{"compound": "C₁₃H₁₈N₂O₄", "space_group": "P-1", "method": "r²SCAN+rVV10", "first-neighbor distance r(H–O) [Å]": 0.97, "first-neighbor distance r(H–N) [Å]": 1.02, "first-neighbor distance r(C–H) [Å]": 1.08, "first-neighbor distance r(C–O) [Å]": 1.26, "first-neighbor distance r(C–N) [Å]": 1.33, "nearest-neighbour spacing d(C–C) [Å]": 1.36}
{"compound": "CaLa₃Rh", "space_group": "Pm-3m", "method": "r²SCAN", "first-neighbor distance r(La–Rh) [Å]": 2.86, "first-neighbor distance r(Ca–La) [Å]": 4.04}
{"compound": "CsLiHfF6", "space_group": "P-31c", "method": "r²SCAN", "first-neighbor distance r(Hf–F) [Å]": 2.00, "first-neighbor distance r(Li–F) [Å]": 2.05, "first-neighbor distance r(Cs–F) [Å]": 3.00}
{"compound": "LaInS₃", "space_group": "Pnma", "method": "r²SCAN", "first-neighbor distance r(In–S) [Å]": 2.50, "first-neighbor distance r(La–S) [Å]": 2.98}
{"compound": "C₉H₁₆N₃O₅P", "space_group": "P-1", "method": "r²SCAN+rVV10", "first-neighbor distance r(H–O) [Å]": 1.01, "first-neighbor distance r(H–N) [Å]": 1.03, "first-neighbor distance r(C–H) [Å]": 1.08, "first-neighbor distance r(C–O) [Å]": 1.23, "first-neighbor distance r(C–N) [Å]": 1.34, "nearest-neighbour spacing d(C–C) [Å]": 1.39}
{"compound": "Ni₇CuZn₄", "space_group": "P-1", "method": "r²SCAN", "nearest-neighbour spacing d(Ni–Ni) [Å]": 2.48, "first-neighbor distance r(Ni–Zn) [Å]": 2.48, "first-neighbor distance r(Cu–Zn) [Å]": 2.49}
{"compound": "Hf2TiPd2Al5", "space_group": "P4/mbm", "method": "r²SCAN", "first-neighbor distance r(Pd–Al) [Å]": 2.54, "first-neighbor distance r(Hf–Pd) [Å]": 2.59, "first-neighbor distance r(Ti–Al) [Å]": 2.81}
{"compound": "BaGe", "space_group": "I4₁/amd", "method": "r²SCAN", "nearest-neighbour spacing d(Ge–Ge) [Å]": 2.79, "first-neighbor distance r(Ba–Ge) [Å]": 3.37}
{"compound": "YGa₂BO₆", "space_group": "C2/c", "method": "r²SCAN", "first-neighbor distance r(B–O) [Å]": 1.44, "first-neighbor distance r(Ga–O) [Å]": 1.82, "first-neighbor distance r(Y–O) [Å]": 2.26}
{"compound": "La2PtCuAu", "space_group": "P21/m", "method": "r²SCAN", "first-neighbor distance r(Pt–Cu) [Å]": 2.58, "first-neighbor distance r(Cu–Au) [Å]": 2.74, "first-neighbor distance r(La–Pt) [Å]": 2.97}
{"compound": "Sr₂Ir₂Al", "space_group": "C2/c", "method": "r²SCAN", "first-neighbor distance r(Ir–Al) [Å]": 2.54, "first-neighbor distance r(Sr–Ir) [Å]": 3.11}
{"compound": "BaFeRuO₆", "space_group": "P312", "method": "r²SCAN+U", "first-neighbor distance r(Ru–O) [Å]": 1.88, "first-neighbor distance r(Fe–O) [Å]": 1.98, "first-neighbor distance r(Ba–O) [Å]": 2.73}
{"compound": "La₂Ir₅Zn₅", "space_group": "Pmmm", "method": "r²SCAN", "nearest-neighbour spacing d(Zn–Zn) [Å]": 2.54, "first-neighbor distance r(Ir–Zn) [Å]": 2.55, "first-neighbor distance r(La–Zn) [Å]": 3.05}
{"compound": "CsYSeS", "space_group": "P-3m1", "method": "r²SCAN+rVV10", "first-neighbor distance r(Y–S) [Å]": 2.79, "first-neighbor distance r(Y–Se) [Å]": 2.87, "first-neighbor distance r(Cs–S) [Å]": 3.47}
{"compound": "Mo₂CrPd₈", "space_group": "C2/m", "method": "r²SCAN", "nearest-neighbour spacing d(Mo–Mo) [Å]": 2.64, "first-neighbor distance r(Mo–Pd) [Å]": 2.69, "nearest-neighbour spacing d(Pd–Pd) [Å]": 2.73, "first-neighbor distance r(Cr–Pd) [Å]": 2.75}
{"compound": "Rh3PdSn2", "space_group": "Cmmm", "method": "r²SCAN", "first-neighbor distance r(Rh–Sn) [Å]": 2.68, "first-neighbor distance r(Rh–Pd) [Å]": 2.77}
{"compound": "Zr6C4P", "space_group": "Cmcm", "method": "r²SCAN", "first-neighbor distance r(Zr–C) [Å]": 2.24, "first-neighbor distance r(Zr–P) [Å]": 2.60}
{"compound": "SrPdZn₂Ge", "space_group": "Imm2", "method": "r²SCAN", "first-neighbor distance r(Pd–Ge) [Å]": 2.52, "first-neighbor distance r(Zn–Ge) [Å]": 2.53, "nearest-neighbour spacing d(Zn–Zn) [Å]": 2.56, "first-neighbor distance r(Sr–Pd) [Å]": 3.28}
{"compound": "Ir₂CrGe", "space_group": "I4/mmm", "method": "r²SCAN", "first-neighbor distance r(Ir–Cr) [Å]": 2.66, "first-neighbor distance r(Ir–Ge) [Å]": 2.66}
{"compound": "Rb₂LiLuSb₂", "space_group": "Ibam", "method": "r²SCAN+rVV10", "first-neighbor distance r(Lu–Sb) [Å]": 2.95, "first-neighbor distance r(Li–Sb) [Å]": 3.01, "first-neighbor distance r(Rb–Sb) [Å]": 3.68}
{"compound": "NiPd₅", "space_group": "Cmmm", "method": "r²SCAN", "first-neighbor distance r(Ni–Pd) [Å]": 2.69, "nearest-neighbour spacing d(Pd–Pd) [Å]": 2.69}
{"compound": "CsAl2P5O16", "space_group": "Pc", "method": "r²SCAN", "first-neighbor distance r(P–O) [Å]": 1.47, "first-neighbor distance r(Al–O) [Å]": 1.83, "first-neighbor distance r(Cs–O) [Å]": 3.08}
{"compound": "C8H8I2NO2Rh", "space_group": "P-1", "method": "r²SCAN+rVV10", "first-neighbor distance r(H–C) [Å]": 1.08, "first-neighbor distance r(C–O) [Å]": 1.14, "first-neighbor distance r(N–C) [Å]": 1.35, "first-neighbor distance r(Rh–C) [Å]": 1.83, "first-neighbor distance r(Rh–I) [Å]": 2.68}
{"compound": "K₃Rh₂O₆", "space_group": "R-3", "method": "r²SCAN", "first-neighbor distance r(Rh–O) [Å]": 1.98, "first-neighbor distance r(K–O) [Å]": 2.63}